| formula | space group | system | method | remark | density of states within about 0.2 eV of the Fermi energy [states/eV per atom] |
|---|---|---|---|---|---|
| Mo4RhV5(101) | #123 | 11.9 Å film | HSE12s | - | 0.676 |
| AgIn4(100) | #87 | 10.3 Å film | HISS | doubtful | 0.279 |